Simulation summary

Calculations on NiAlGe (F-43m, cubic) (temperature: 1200) with PET-MAD yield a mean linear thermal expansion from 300 K to 1200 K in dynamics under a universal potential of 13.3 10⁻⁶/K and a largest less least expansion among the cell's axes, from 300 K to 1200 K, in dynamics under a universal potential of 0.0 10⁻⁶/K.
Calculations on BePdF6 (P-1, triclinic) with r2SCAN+rVV10 yield a volume of 11.2 Å³/atom.
Calculations on Dy4MgBi5 (P3m1) with r²SCAN (remark: 4f moments left out) yield a magnetic moment of 0.00 μB/atom.
Calculations on RbHgScF6 (Amm2) with r2SCAN+rVV10 yield a shear modulus of 12 GPa and a Young's modulus of 32 GPa.
Calculations on BaBiTeS2 (P2_1/m, monoclinic) with r2SCAN+rVV10 yield a density of 6.01 g/cm³, an energy above competing phases of 38 meV/atom and a states at Fermi level of 0.18 per eV per atom.
Calculations on Li3NbO4 (P63mc) with HSE yield a computed band gap of 6.96 eV.
With r²SCAN, we obtain for Be11C4N2 (C2/m, monoclinic) a density of 2.33 g/cm³, an energy above competing phases of 43 meV/atom and a cohesive energy of 5.33 eV/atom.
In experiments on AgAlSe2 (I-42d), the band gap is 2.55 eV (chalcopyrite). With HSE, we obtain for chalcopyrite silver aluminum selenide a computed band gap of 2.35 eV.
With r²SCAN, we obtain for TiVN2 (R-3m, rhombohedral) a shear modulus of 194 GPa and a Young's modulus of 469 GPa.
Calculations on CaB3C (P4/mbm) with r²SCAN yield a shear modulus of 148.1 GPa and a Young's modulus of 351 GPa.
With r2SCANh, we obtain for Lu2AgTaO6 (R3, rhombohedral) a formation energy of -3.06 eV/atom.
Calculations on CBTS (Ama2, orthorhombic) with r2SCAN+rVV10 yield a formation energy of -0.97 eV/atom.
Calculations on CsAu2As (Fd-3m, cubic) with HSEsol yield a magnetic moment of 0.00 μB/atom.
Calculations on Be2CdAs2 (P-3m1) with HSE yield a volume of 16.8 Å³/atom.
With r2SCAN+rVV10, we obtain for NaTlS3 (Cmc21) (no spin) a formation energy of -0.53 eV/atom.
With r2SCAN+rVV10, we obtain for rubidium iodate (R3m, rhombohedral) a bulk modulus of 32 GPa.
With GGA-PBE, we obtain for YNi2Sn2 (P21/m) a formation energy of -0.49 eV/atom.
With G₀W₀@r2SCAN, before the exciton, we obtain for K2ZrSiO5 (Pnma) a computed band gap by G0W0, before the exciton of 6.48 eV.
Calculations on perovskite EuNiO3 (Pnma, orthorhombic) with r²SCAN yield a magnetic moment of 1.40 μB/atom.
With r2SCAN+rVV10, we obtain for SnWO3 (P-1, triclinic) a magnetic moment of 0.00 μB/atom.
With r2SCAN linear response, we obtain for lithium manganese silicate (P1, triclinic) (transition: Curie) a Curie-Weiss temperature by linear response of -242 K.
Calculations on RbNbB2O6 (Pmn2_1, orthorhombic) with r2SCAN+rVV10 yield a formation energy of -2.73 eV/atom.
Calculations on MoSi2N4 (P6_3/mmc, hexagonal) with r²SCAN yield a density of 4.73 g/cm³, an energy above competing phases of -58 meV/atom and a cohesive energy of 5.97 eV/atom.
With r²SCAN, we obtain for beryllium arsenide (P-4m2, tetragonal) a computed band gap of 0.54 eV.